| formula | case | method | remark | molecular E_ads, negative for exothermic adsorption [eV] |
|---|---|---|---|---|
| clean (111) facet of Cu | bis(ethylcyclopentadienyl)ruthenium adsorbed on a full inhibitor layer of benzenethiol (bound by PhSH → C6H5S* + ½ H2; 5.4 per nm²), A = 1.48 nm² per cell | rev-vdW-DF2//r2SCAN+rVV10 | not checked against measurements | -0.57 |
| amorphous SiO2 with 4.1 OH per nm², carrying the product of Ru(chd)(CO)3 → Ru(chd)(CO)2* + CO | H2 adsorbed, A = 1.45 nm² per cell | rev-vdW-DF2//r2SCAN+rVV10 | not checked against measurements; one patch of a glass that a learned potential made; the precursor's own reaction is doubtful; the slab has a lower form | 0.01 |
| clean (110) facet of Mo | MoCl5 adsorbed on a full inhibitor layer of hexanethiol (bound by HexSH → C6H13* + S* + ½ H2; 2.6 per nm²), less one molecule per cell,, A = 1.54 nm² per cell | rev-vdW-DF2//r2SCAN+rVV10 | not checked against measurements; its electronic state is in doubt | -5.90 |
| clean a-HfO2 surface | MoO2Cl2 adsorbed, A = 1.19 nm² per cell | optB88-vdW//r2SCAN+rVV10 | not checked against measurements; one patch of a glass that a learned potential made | -2.80 |
| amorphous Si3N4 surface with 4.3 NH2 nm⁻² and 4.3 NH nm⁻² | tetrakis(dimethylamido)hafnium adsorbed on a full inhibitor layer of 1,2,4-triazole (bound by triazole + NH2* → C2H2N3* + NH3; 3.4 per nm²), less one molecule per cell,, A = 1.16 nm² per cell | ωB97M-V//r2SCAN+rVV10 | not checked against measurements; one patch of a glass that a learned potential made; the slab has a lower form | -1.58 |
| bare W(110) | tetrakis(dimethylamido)hafnium adsorbed on a full inhibitor layer of bis(dimethylamino)dimethylsilane (bound by SiMe2(NMe2)2 → SiC4H12N* + C2H6N*; 1.3 per nm²), 1.48 nm² cell | rev-vdW-DF2//r2SCAN+rVV10 | not checked against measurements | -0.64 |
| clean (0001) facet of Ru | pentakis(dimethylamido)tantalum adsorbed, A = 1.01 nm² per cell | optB88-vdW//r2SCAN+rVV10 | not checked against measurements | -1.60 |
| clean TiN(100) | MoCl5 adsorbed on a full inhibitor layer of butyltrihydroxysilane (bound by Si(nBu)(OH)3 → SiC4H11O3* + ½ H2; 5.6 per nm²), less one molecule per cell,, A = 1.78 nm² per cell | r2SCAN+rVV10 | not checked against measurements; the adsorbed precursor is ionized, so this holds only at about one per cell | -1.57 |
| Cu2O(100) slab with 5.6 bridge-bonded OH per nm² (native Cu oxide model) | tricarbonyl(trimethylenemethane)ruthenium adsorbed on a full inhibitor layer of acetic acid (bound by AcOH + OH* → C2H3O2* + H2O; 5.6 per nm²), A = 1.43 nm² per cell | optB88-vdW//r2SCAN+rVV10 | not checked against measurements | -0.57 |
| amorphous Al2O3 film surface with an areal OH density of 7.2/nm² | H2 adsorbed on a full inhibitor layer of ethanol (bound by EtOH + OH* → C2H5O* + H2O; 5.4 per nm²), A = 1.11 nm² per cell | optB88-vdW//r2SCAN+rVV10 | r2SCAN+rVV10 missed its lab check on layers' densities and losses; one patch of a glass that a learned potential made; the reference surface relaxed to a lower form; the slab has a lower form | -0.09 |